First-principles data

* NaInS₂ (101̄4) [R3̄m] with a PbZrO₃ (100) [Pbam] overlayer: r²SCAN+rVV10 ideal work of separation (W_sep) 0.67 J/m², shortest interatomic distance across the interface 2.20 Å, interface dipole (ID) -0.57 eV
* MoO₂ (101̄) [P2₁/c] with a HfSi₂ (001) [Cmcm] overlayer: r²SCAN+rVV10 ideal work of separation (W_sep) 1.96 J/m², shortest interatomic distance across the interface 1.68 Å, contact potential difference V_CPD -0.39 eV
* ZnSiAs₂ (110) [I4̄2d]/Ga₂AsP (100) [P4̄m2] [zincblende (110)] heterojunction: r²SCAN+rVV10 (remark: not checked against measurements) valence-band edge of ZnSiAs₂ above that of Ga₂AsP 0.07 eV, conduction-band edge of ZnSiAs₂ above that of Ga₂AsP 0.01 eV
* Pb_Ge at the GaAs/Ge(110) heterointerface, 1.46×10¹⁴ per cm²: DFT (r2SCAN) energy difference ΔE for Ge-site substitution in bulk-like Ge, measured from the main interface site 0.11 eV, energy to move the impurity from the main interface site to a lattice site in the fourth germanium atomic layer 0.10 eV, energy for Ge-site substitution in the second atomic layer of Ge with respect to the main interfacial site 0.09 eV, energy with respect to the main interfacial site when replacing Ge in the first atomic layer of germanium 0.00 eV
* Au (001)/β-NaFeO2-type MgSiN₂ (010) stack: r²SCAN+rVV10 with HSE06 band edges electron injection barrier 3.39 eV
* PtSn₂ (110) [Fm3̄m]/BaSiN₂ (010) [Cmce] interface: r²SCAN+rVV10 with HSE06 band edges (remark: this method failed a lab check: a barrier's change between two metals on one substrate) electron injection barrier 3.67 eV, hole injection barrier 0.46 eV
* interface of β-Al1.25In0.25Ga0.5O3 with β-(Al0.375Ga0.625)2O3 grown on β-(Al0.375Ga0.625)2O3(001): a dielectric-dependent hybrid + spin-orbit coupling conduction-band edge of β-(Al0.375Ga0.625)2O3 above that of β-Al1.25In0.25Ga0.5O3 0.025 eV, computed band gap Eg of β-Al₁.₂₅In₀.₂₅Ga₀.₅O₃ 6.040 eV, computed band gap Eg of β-(Al0.375Ga0.625)2O3 5.937 eV
* Cmcm CaTi2O4(001) on Fm-3m Ar(110): r²SCAN+rVV10 shortest interatomic distance across the interface 2.87 Å, interface dipole (ID) 0.50 eV
* interfacial nitrogen impurity on silicon lattice sites, MoSi₂(110) on Si(001), 1.12×10¹⁴ per cm²: DFT (r2SCAN) (remark: another sort of site lies lower; an idealized interface; this method failed its lab check) energy with respect to the main interfacial site when replacing Si in the first atomic layer of silicon 0.25 eV, energy on the Si site in the first atomic layer of MoSi₂ relative to the main interface site 0.00 eV, energy difference ΔE (Si site in the bulk-like region of MoSi₂ minus main interfacial site) 3.54 eV, energy difference ΔE (Mo site in the bulk-like region of MoSi₂ minus main interfacial site) 3.37 eV, energy change on moving from the main interface site to an interstitial site in the interior of MoSi₂ 3.33 eV
* crystalline NbZn on amorphous ZrO2 with 7 O/nm² between them: r²SCAN with HSE06 band edges (remark: a learned potential made the glass; doubtful) hole injection barrier 3.838 eV
* P-3m1 BaMg2Sb2(0001) on P63/m Ca5P3O12F(0001): r²SCAN+rVV10 ideal work of separation (W_sep) 0.95 J/m², shortest interatomic distance across the interface 1.99 Å, interface dipole (ID) 1.21 eV
* Cu/O-terminated diamond (110) metal-semiconductor junction: DFT (r2SCAN) areal energy density of the interface 2.10 J/m²
* bilayer with MoSeTe on top of PtSTe: r²SCAN+rVV10 with HSE06 band edges conduction-band edge of MoSeTe above that of PtSTe 0.272 eV
* R-3m As(0001) on Pnma Ca2Sn(101): r²SCAN+rVV10 (remark: this method failed a lab check: work of separation) ideal work of separation (W_sep) 0.95 J/m²
* Cu (001)/HfO₂ (001) (tetragonal zirconia type) stack: r²SCAN+rVV10 interfacial separation 1.82 Å
* WIr3 on Si(001): r²SCAN with HSE06 band edges (remark: this method failed its lab check) electron injection barrier 0.67 eV, hole injection barrier 0.45 eV
* MgCN₂ (011̄2) [R3̄m]/MoSe₂ (0001) [P6₃/mmc] heterojunction: r²SCAN+rVV10 with HSE06 band edges valence-band edge of MgCN₂ above that of MoSe₂ -0.79 eV, conduction-band edge of MgCN₂ above that of MoSe₂ 2.84 eV
* Cu-doped Ta at 800 K: DFT (r2SCAN) intergranular segregation free energy -1.208 eV, minimum segregation energy -1.135 eV, volume change per solute atom -5.663 Å3
* P4132 Mo3Al2C(100) on 4H SiC(10-10): r²SCAN+rVV10 shortest interatomic distance across the interface 1.56 Å, interface dipole (ID) -0.52 eV
* interface of AlGaN (Al fraction 0.75) with InAlN (In fraction 0.25) grown on GaN(0001): HSE06 + spin-orbit coupling conduction-band edge of In₀.₂₅Al₀.₇₅N above that of Al₀.₇₅Ga₀.₂₅N -0.803 eV, computed band gap Eg of Al₀.₇₅Ga₀.₂₅N 4.544 eV, computed band gap Eg of In₀.₂₅Al₀.₇₅N 3.569 eV
* Pnnm NiSb2(110) on I222 Ag2BaSnSe4(100): r²SCAN+rVV10 shortest interatomic distance across the interface 2.37 Å, interface dipole (ID) -0.06 eV
* CdS (101̄0) [P6₃mc] with a SrZnO₂ (101) [Pnma] overlayer: r²SCAN+rVV10 ideal work of separation (W_sep) 0.82 J/m², shortest interatomic distance across the interface 2.20 Å, interface dipole (ID) -2.05 eV
* MoSi₂(110)/Si(111), Cl interstitial at the interface, 1.95×10¹⁴ per cm²: DFT (r2SCAN) (remark: another sort of site lies lower; a nearly equal site gives another shift; a lone dopant may differ; an idealized interface; this method failed its lab check) electron Schottky barrier height 0.40 eV, hole Schottky barrier height 0.38 eV
* interface of In₀.₀₆₂₅Ga₀.₉₃₇₅As₀.₈₁₂₅Sb₀.₁₈₇₅ with InGaAs (In fraction 0.75) grown on InP(001): HSE06 + spin-orbit coupling conduction-band edge of In₀.₇₅Ga₀.₂₅As above that of In₀.₀₆₂₅Ga₀.₉₃₇₅As₀.₈₁₂₅Sb₀.₁₈₇₅ -0.302 eV, valence-band edge of In₀.₀₆₂₅Ga₀.₉₃₇₅As₀.₈₁₂₅Sb₀.₁₈₇₅ above that of In₀.₇₅Ga₀.₂₅As 0.185 eV, computed band gap Eg of In₀.₀₆₂₅Ga₀.₉₃₇₅As₀.₈₁₂₅Sb₀.₁₈₇₅ 0.565 eV, computed band gap Eg of In₀.₇₅Ga₀.₂₅As 0.448 eV